Crystal; Space group; Case; Theory; Remark; Result
Al5GeRu4; Cmmm; -; LDA; -; electronic density of states near the Fermi level (within about 0.4 eV) 0.227 states/eV per atom
AlLa2Mg; P4/mmm; Zn-for-Al substitution, 1 out of 8; r2SCAN; -; electronic density of states near the Fermi level (within about 0.4 eV) 0.777 states/eV per atom
Ca3Pt7Zn2; C2/m; Ag substituting for Zn, 1 in 6; PBEsol; -; electronic density of states near the Fermi level (within about 0.4 eV) 0.521 states/eV per atom
CdSn2Te3; Fmmm; -; OFR2; -; electronic density of states near the Fermi level (within about 0.4 eV) 0.220 states/eV per atom
cubic strontium ferrate(IV); -; K-for-Sr substitution, 1 out of 8; HSE06; -; "electronic density of states near the Fermi level (within about 0.4 eV) 0.068 states/eV per atom; spin polarization ratio near the Fermi energy 88.84 %; largest atomic spin magnetic moment 3.570 Bohr magnetons"
AlCoFe2; F-43m; Ga-for-Al substitution, 1 out of 8; r2SCAN; -; "electronic density of states near the Fermi level (within about 0.4 eV) 0.759 states/eV per atom; spin polarization ratio near the Fermi energy -54.41 %; net spin magnetic moment per cell 49.65 Bohr magnetons; largest atomic spin magnetic moment 2.778 Bohr magnetons"
MoS4Zr; P-3m1; neutral S monovacancy (site 3 of 4), supercell of 48 atoms; MS1; -; electronic density of states near the Fermi level (within about 0.4 eV) 0.299 states/eV per atom
Mg5Pt2; P-1; neutral Mg monovacancy (next to 8 Mg and 4 Pt), supercell of 28 atoms; HSE06; -; electronic density of states near the Fermi level (within about 0.4 eV) 0.308 states/eV per atom
CaO6PtRa2; Fm-3m; -; r2SCAN; -; electronic density of states near the Fermi level (within about 0.4 eV) 0.654 states/eV per atom
Ga3Sc4Si; Pmm2; Sb-for-Si substitution, 1 out of 4; r²SCAN+SOC; -; electronic density of states near the Fermi level (within about 0.4 eV) 0.657 states/eV per atom
AlMo4TiW2; R-3m; -; HSE06; -; electronic density of states near the Fermi level (within about 0.4 eV) 0.651 states/eV per atom
B2 RuV; Pm-3m; Mo-for-Ru substitution, 1 out of 16; optB88-vdW; -; electronic density of states near the Fermi level (within about 0.4 eV) 1.436 states/eV per atom
Ba3KO9Ru2; P-3m1; -; HSE06; not the ground state; "electronic density of states near the Fermi level (within about 0.4 eV) 0.255 states/eV per atom; spin polarization ratio near the Fermi energy 99.24 %; largest atomic spin magnetic moment 1.425 Bohr magnetons"
Al9NbTaW; Fmm2; Cd-for-Al substitution (next to 8 Al, 2 Nb, 1 Ta and 1 W), 1 out of 27; r²SCAN+SOC; -; electronic density of states near the Fermi level (within about 0.4 eV) 0.247 states/eV per atom
NiPdSnTi; F-43m; neutral Pd monovacancy, supercell of 32 atoms; PBEsol; -; electronic density of states near the Fermi level (within about 0.4 eV) 0.674 states/eV per atom
PdRh4Ti5; P4/mmm; Sc-for-Ti substitution (site 1 of 3), 1 out of 20; r2SCAN; -; electronic density of states near the Fermi level (within about 0.4 eV) 1.069 states/eV per atom